Cs4SnPb3Sb4 [#156]
functional: PET-MAD-S 1.6 (machine-learned potential)
formation energy from the elements: -0.5 eV/atom

EuCuCoP2 [#119]
functional: DFT-r2SCAN
remark: without LO-TO splitting
top zone-centre optical mode: 326 cm^-1

NaLiBe2Sb2 [#164]
functional: optB86b-vdW
volume per atom: 20 Å^3/atom

Ru5Al3 [#187]
functional: HSEsol
calculated VBM–CBM gap: 0.0 eV

TiIrPtNi [Pmmm]
functional: DFT-PBEsol
N(E) within ~0.2 eV of E_F: 0.760 states/eV per atom
Fermi-surface average of v_F: 2.887 10⁵ m/s
arithmetic mean of the Voigt and Reuss shear moduli: 138.6 GPa
E_Hill: 354.7 GPa
VRH Poisson's ratio: 0.279
longitudinal sound velocity v_l (polycrystalline): 5.447 km/s

Zr2RhHg [#123]
functional: PET-OMat-S (machine-learned potential)
formation energy from the elements: -0.4 eV/atom

BaLaCuO4 [#107]
functional: DFT-r2SCAN
remark: without LO-TO splitting
top zone-centre optical mode: 561 cm^-1

Ga4AsBi3 [P-43m]
functional: DFT-PBEsol
volume per atom: 29 Å^3/atom

HfTiSe2Te2 [#6], (100)-plane biaxial strain: +1.5%, cell clamped out of plane
functional: HISS
remark: doubtful
calculated direct gap E_g,dir: 0.378 eV

ordered GeS0.5Se1.5 [#8]
functional: rVV10
volume per atom: 29 Å^3/atom

Y5InN6 [#10], biaxially strained by +1.6% in the (010) plane
functional: DD-RSH-CAM
calculated VBM–CBM gap: 1.7 eV

Ni6AgSb [#187]
functional: PBEsol+SOC
net spin moment: 0.1 μB per atom

zinc thioaluminate [#166]
functional: rVV10
wavenumber of the lowest-lying optical phonon at the Brillouin zone centre (negative if imaginary): 53.42 cm^-1

MgBi4O8 [P-1], +2% biaxial strain in the (001) plane
functional: DFT-r2SCAN
wavenumber of the lowest-lying optical phonon at the Brillouin zone centre (negative if imaginary): 43.43 cm^-1

NaLiTe [#189]
functional: DFT-r2SCAN
directionally averaged hole effective mass (harmonic mean): 0.786 m_0

scandium(III) selenide [#164]
functional: rev-vdW-DF2
directionally averaged hole effective mass (harmonic mean): 0.662 m_0
arithmetic mean of the Voigt and Reuss shear moduli: 14.72 GPa
E_Hill: 38.62 GPa
single-crystal elastic constant C11: 98.93 GPa
single-crystal elastic constant C12: 25.40 GPa

InGa4AlSb6 [#156], uniaxial strain ∥ [11-20]: -4.5%, transverse dimensions constant
functional: HSEsol
calculated VBM–CBM gap: 0.4 eV

Ca3MgN [Pm-3m]
functional: SOGGA
wavenumber of the lowest-lying optical phonon at the Brillouin zone centre (negative if imaginary): 158.4 cm^-1

LaFeCo2 [R-3m]
functional: DFT-r2SCAN
volume per atom: 18 Å^3/atom

MnP-type platinum silicide, shear strain of +6.75% between the [010] and [100] directions
functional: mTASK
N(E) within ~0.2 eV of E_F: 0.217 states/eV per atom

Ti3Ir2CuGa2Al [Amm2]
functional: SOGGA11
volume per atom: 15 Å^3/atom

Ti2CuGe [#123]
functional: DFT-PBEsol
N(E) within ~0.2 eV of E_F: 0.996 states/eV per atom
Fermi-surface average of v_F: 2.653 10⁵ m/s

SnSi5C6 [#25]
functional: PET-OMAD-S (machine-learned potential)
wavenumber of the lowest-lying optical phonon at the Brillouin zone centre (negative if imaginary): 131.9 cm^-1
orientation-averaged phonon thermal conductivity at 300 K: 121.8 W/(m·K)
mean κ_lat of the monoisotopic crystal at T = 300 K: 143.5 W/(m·K)

CdSnSiO5 [C2/c], -0.8% uniaxial strain along [001]
functional: DFT-HSE06
calculated direct gap E_g,dir: 4.268 eV